DFT results

P_Rh defect 4.3 Å below the Rh(111) surface
functional: rev-vdW-DF2
P height above the topmost atoms of the clean surface: -4.37 angstrom
shift of P from its lattice site: 0.09 angstrom
shortest P–Rh distance: 2.60 angstrom
q<sub>Bader</sub>(P): -0.01 e
largest atomic displacement in the host lattice: 0.03 angstrom

P_Cu in the outermost atomic layer of Cu(100)
functional: rev-vdW-DF2
P height above the topmost atoms of the clean surface: 0.00 angstrom
shift of P from its lattice site: 0.01 angstrom
shortest P–Cu distance: 2.50 angstrom
q<sub>Bader</sub>(P): -0.47 e
largest atomic displacement in the host lattice: 0.08 angstrom

single P_Al defect 4.7 Å beneath the Al-terminated (001) surface of θ-CuAl<sub>2</sub>
functional: rev-vdW-DF2
P height above the topmost atoms of the clean surface: -4.69 angstrom
shift of P from its lattice site: 0.01 angstrom
shortest P–Al distance: 2.53 angstrom
shortest P–Cu distance: 2.54 angstrom
q<sub>Bader</sub>(P): -0.99 e
largest atomic displacement in the host lattice: 0.19 angstrom

P_W defect 3.1 Å below the W(100) surface
functional: rev-vdW-DF2
P height above the topmost atoms of the clean surface: -3.33 angstrom
shift of P from its lattice site: 0.26 angstrom
shortest P–W distance: 2.59 angstrom
q<sub>Bader</sub>(P): -0.77 e
largest atomic displacement in the host lattice: 0.08 angstrom

P_Al defect 4.7 Å below the Al(111) surface
functional: rev-vdW-DF2
P height above the topmost atoms of the clean surface: -4.29 angstrom
shift of P from its lattice site: 0.41 angstrom
shortest P–Al distance: 2.53 angstrom
q<sub>Bader</sub>(P): -1.78 e
largest atomic displacement in the host lattice: 0.08 angstrom

single P_Si defect 5.6 Å beneath the Si-terminated ZrSi<sub>2</sub>(021) surface, axes c < a < b
functional: rev-vdW-DF2
P height above the topmost atoms of the clean surface: -5.57 angstrom
shift of P from its lattice site: 0.08 angstrom
shortest P–Si distance: 2.40 angstrom
shortest P–Zr distance: 2.69 angstrom
q<sub>Bader</sub>(P): -1.33 e
largest atomic displacement in the host lattice: 0.16 angstrom

P in place of one Mo atom 2.3 Å below the Mo/Si-terminated tetragonal MoSi2(110) surface, P relaxes off the site
functional: rev-vdW-DF2
remark: metastable, as a structure with a displaced host atom lies lower
P height above the topmost atoms of the clean surface: -1.23 angstrom
shift of P from its lattice site: 1.18 angstrom
shortest P–Si distance: 2.28 angstrom
shortest P–Mo distance: 2.51 angstrom
q<sub>Bader</sub>(P): -0.88 e
largest atomic displacement in the host lattice: 0.84 angstrom

P in place of one Si atom 3.3 Å below the Ni/Si-terminated NiSi(010) surface, axes b < a < c
functional: rev-vdW-DF2
P height above the topmost atoms of the clean surface: -3.31 angstrom
shift of P from its lattice site: 0.04 angstrom
shortest P–Ni distance: 2.22 angstrom
shortest P–Si distance: 2.68 angstrom
q<sub>Bader</sub>(P): -0.23 e
largest atomic displacement in the host lattice: 0.08 angstrom